First-principles data

| compound | symmetry | theory | mean nearest-neighbour (NN) distance of silver for a coordination number of 8 [angstrom] |
|---|---|---|---|
| NaAgF2 | P21/m | PBEsol | 2.568 |
| La2Pt4ZnAg3 | C222 | r2SCAN | 2.805 |